First-principles data

1. Ba2AgAuAs2 [P-6m2], neutral Ba vacancy, 24-atom cell, from the pure elements: optB88-vdW (remark: doubtful: it includes the strain energy of another functional's geometry) defect formation enthalpy ΔHf 4.1 eV
2. chromium diarsenide (110) [Cmc2₁], film thickness 8.8 Å: rMS-RPBEl net magnetization 0.8 μB per atom
3. tellurium dioxide (010) [Fdd2], film thickness 10.6 Å: SevenNet-l3i5 (machine-learned potential) surface energy per unit area 0.4 J m-2
4. Hf₅CuPb₃ [P6₃/mcm], Hf-site Ta (8-fold site), dopant: Ta, 5%: r2SCAN density of states N(E) averaged over approximately EF ± 0.4 eV 0.668 states/eV per atom
5. Ag₇Cu₂ [R3̄]: HSE06 computed Eg 0.0 eV
6. Fe₂Sb₃ [R3̄c]: PET-OMat-S (machine-learned potential) atomic volume 19 Å³ per atom
7. Zr4GaSb [P4/mcc], neutral Sb vacancy, 24-atom cell: r2SCAN mean outward displacement of first-shell atoms from the defect site -0.049 angstrom, maximum change in position of a host atom 0.262 angstrom
8. BiSF [Pnma], neutral interstitial F, 24 atoms per supercell: LDA net spin magnetic moment per cell 1 μ_B, maximum atom-resolved spin moment 0.313 μ_B
9. NbFeIrAl [F4̄3m]: PBEsol softest optical mode frequency at q = 0 (negative if unstable) 175.1 cm^-1
10. Cd₇Se₃Te₄ [R3m], Te-site As (site 1 of 4), sublattice concentration 1/12: HSE06 (remark: doubtful) computed largest energy gap near the Fermi level 0.872 eV, net spin magnetic moment per cell 0.000 μ_B, maximum atom-resolved spin moment 0.000 μ_B
11. Ta₁₂Cr (101̄1) [R3̄m], film thickness 9.2 Å: r2SCAN computed Eg 0.0 eV
12. BaMn2Bi2 [I4/mmm]: PBEsol+DMFT (remark: not the ground state) highest long-lived on-site d-electron moment in the paramagnetic (PM) phase 3.701 μ_B, largest instantaneous d-shell magnetic moment 3.801 μ_B
13. Tl2PtCl6 [Fm-3m], (111) surface, 16.8 Å film: r2SCAN E_vac − E_CBM 5.1 eV
14. RhCu4Al5 [P4/m]: PET-MAD-S 1.6 (machine-learned potential) atomic volume 13 Å³ per atom
15. Ag₂CuSnSe₄ (100) [I4̄2m], film thickness 5.7 Å: LDA density of states N(E) averaged over approximately EF ± 0.2 eV 0.560 states/eV per atom
16. Co₆BSn₂ (111) [Fm3̄m], film thickness 8.6 Å: r2SCAN+rVV10 (remark: doubtful) density of states N(E) averaged over approximately EF ± 0.2 eV 0.663 states/eV per atom, spin polarization around the Fermi energy -26.99 %
17. Ir₃Co (112̄0) [P6̄m2], film thickness 6.7 Å: r2SCAN density of states N(E) averaged over approximately EF ± 0.2 eV 1.109 states/eV per atom, spin polarization around the Fermi energy -11.74 %, maximum atom-resolved spin moment 2.220 μ_B
18. ordered SnGe₀.₅Si₁.₅N₄ [Cm], N-site S (site 1 of 6), sublattice concentration 1/16: r2SCAN+rVV10 computed largest energy gap near the Fermi level 0.653 eV, computed energy of the lowest unoccupied state relative to the highest occupied state 0.000 eV
19. YZr₄N₄ (001) [I4/m], film thickness 4.5 Å: r2SCAN vacuum work function 2.3 eV
20. CdSb₂ [P3̄m1]: r2SCAN+D4 (remark: doubtful) mean magnitude of the group velocity on the Fermi surface 8.133 10⁵ m/s
21. Y₂Pt₅Si₂ [P4/mmm], neutral Y vacancy (12-fold site), 36-atom supercell, referenced to the pure elements: PBEsol defect formation enthalpy ΔHf 4.9 eV
22. Ga2AlN3 [P31m], In substituting for Ga (site 1 of 2), 1 in 12: vdW-DF2 (remark: doubtful: it includes the strain energy of another functional's geometry) substitution energy E_sub 1.6 eV
23. gray antimony (Sb), Mg on a lattice site, sublattice concentration 1/32: r2SCAN substitution energy E_sub -0.1 eV
24. Fe₆PtPdNi₄ [P4mm]: PET-OMat-S (machine-learned potential) bulk elastic modulus 162 GPa